Simulation summary

At the optPBE-vdW level, Cs2La2TeSe3 in P3m1, no. 156 shows a formation energy of -1.81 eV/atom.
At the PBEsol level, CsRbPtCl4Br2 in I-4m2, no. 119 shows a density of 4.452 g/cm³, a mean distance to the nearest neighbour of 2.641 Å, a lattice constant a of 7.318 Å, a lattice constant c of 9.959 Å and a mean distance from the Pt site to its 6 nearest neighbours of 2.374 Å.
According to N12-SX, Y2AsSb in P3m1, no. 156 (at a pressure of 1.5 GPa) has a computed band gap of 0.00 eV.
According to r2SCAN, Ca6MoWO12 in R-3, no. 148 (ε_[11-20] = +3%, uniaxial) has a computed smallest direct gap of 3.077 eV.
At the HSE06 level, GeSi5 in C222, no. 21 (biaxially strained by -1.5% in the (001) plane) shows a computed band gap of 0.87 eV.
According to vdW-DF-C09, NaLiGaSbS4 in P2/m, no. 10 (same cell size and shape as NaLiScSbS4) has a computed band gap of 0.37 eV.
According to r2SCAN, TaPt3 in Pm-3m, no. 221 (biaxially strained by +2% in the (110) plane) has a density of states within about 0.2 eV of the Fermi level of 1.174 states/eV per atom, a mean Fermi velocity of 2.608 10⁵ m/s and a mean in-plane stress, positive in tension of 7.287 GPa.
According to r2SCAN, Pd3Bi2Se2 in C2/m, no. 12 (ε_[001] = -0.75%, uniaxial) has a volume of 22.3 Å³/atom.
At the r2SCAN level, VSb3N5 in Cm, no. 8 shows a density of 5.744 g/cm³, a mean distance to the nearest neighbour of 1.984 Å, a lattice constant a of 12.21 Å, a lattice constant b of 3.415 Å, a lattice constant c of 8.748 Å and a β of the conventional cell of 129.5 °.
At the LDA level, V2MoTe6 in C2/m, no. 12 (ε_[100] = -0.75%, uniaxial) (remark: doubtful) shows a density of states within about 0.2 eV of the Fermi level of 0.424 states/eV per atom.
According to r2SCAN, Pd2BiTe in P-6m2, no. 187 (ε_[1-100] = +1.2%, uniaxial) has a density of states within about 0.2 eV of the Fermi level of 0.484 states/eV per atom, a mean Fermi velocity of 6.122 10⁵ m/s, an energy relative to the unstrained cell of 0.608 meV/atom and a uniaxial stress, positive in tension of 0.734 GPa.
According to PBEsol, Sc2IrAgAl4 in Amm2 has a formation energy of -0.61 eV/atom.
At the TPSS level, Cd5ZnS3Se3 in P3m1 (-0.75% biaxial strain in the (10-10) plane) shows a mean electron effective mass of 0.11 m_e.
At the r2SCAN level, Hf3VCo4 in P4/mmm, no. 123 (biaxially strained by +1% in the (001) plane) shows a density of states within about 0.2 eV of the Fermi level of 0.411 states/eV per atom, a spin polarisation near the Fermi level of 66.92 %, a largest spin moment on one atom of 1.450 μB, an energy relative to the unstrained cell of 2.628 meV/atom and a mean in-plane stress, positive in tension of 2.786 GPa.
At the r2SCAN level, Zr5Ni2Pt in P-4m2, no. 115 shows a lattice constant a of 5.262 Å, a lattice constant c of 5.257 Å, a density of 8.767 g/cm³ and a mean distance to the nearest neighbour of 2.677 Å.
At the PBEsol level, TiCoPtAl in F-43m, no. 216 shows a volume of 13.7 Å³/atom.
According to WC, CrTi2SiC4 in P3m1 (on the lattice of WTi2SiC4) has a density of states within about 0.2 eV of the Fermi level of 0.158 states/eV per atom, a spin polarisation near the Fermi level of 68.75 % and a largest spin moment on one atom of 1.957 μB.
According to PBEsol, Zn2HgSe2Te in Cm, no. 8 has an elastic Debye temperature of 206.1 K.
At the PBEsol level, RbBaAs in P-62m shows an elastic constant C33 of 45.43 GPa, an elastic constant C44 of 9.59 GPa, a Poisson's ratio (Hill average) of 0.358, a longitudinal speed of sound in a polycrystal of 2.780 km/s, a transverse speed of sound in a polycrystal of 1.308 km/s and an elastic Debye temperature of 132.6 K.
At the r2SCAN level, Ga5N3As2 in R3m shows a density of 5.784 g/cm³, a mean distance to the nearest neighbour of 2.071 Å, a lattice constant a of 3.505 Å, a lattice constant c of 43.77 Å and a mean distance from the Ga site to its first shell of neighbours of 2.127 Å.
According to PET-OMat-S (machine-learned potential), MnRh5Ni2 in I4/mmm, no. 139 has a bulk modulus of 123 GPa.
At the LDA level, BeCdHgS3 in P3m1 shows a hole mass (harmonic mean over directions) of 0.316 m_e.
At the LAK level, LaTaSbO6 in P312, no. 149 shows a density of states within about 0.2 eV of the Fermi level of 0.448 states/eV per atom.
At the PBEsol level, La2NiAl4Ge2 in I4/mmm (+2.4% biaxial strain in the (100) plane) shows a volume of 20.3 Å³/atom.
According to PBEsol, SrSc2FeO6 in R-3 has a formation energy of -2.66 eV/atom.
According to PBEsol, Co2Ni9As in P4/mmm, no. 123 (biaxially strained by -0.8% in the (001) plane) has a density of states within about 0.4 eV of the Fermi level of 1.274 states/eV per atom, a spin polarisation near the Fermi level of -58.17 %, a largest spin moment on one atom of 1.695 μB, an energy relative to the unstrained cell of 1.216 meV/atom and a mean in-plane stress, positive in tension of -2.434 GPa.
According to r2SCAN, TaPt6Ga in P4/mmm, no. 123 has a lattice constant a of 3.954 Å, a lattice constant c of 7.866 Å, a density of 19.19 g/cm³ and a mean distance to the nearest neighbour of 2.773 Å.
At the LDA level, AlGaMgO4 in R3m shows a formation energy of -2.62 eV/atom.
According to PBEsol, UTi2 in Fd-3m, no. 227 has a lowest optical phonon at the zone centre (negative if imaginary) of 72.28 cm⁻¹.
At the mBEEF level, SnHg5S6 in P2/m, no. 10 (remark: doubtful: it includes the strain energy of another functional's geometry) shows a formation energy of -0.02 eV/atom.
According to HSE06, La2PdZnSb2O2 in P-4m2, no. 115 (same cell size and shape as La2PdZnAs2O2) has a density of states within about 0.2 eV of the Fermi level of 0.267 states/eV per atom.
According to r2SCAN, TaSi3C4 in R3m, no. 160 has a formation energy of -0.16 eV/atom.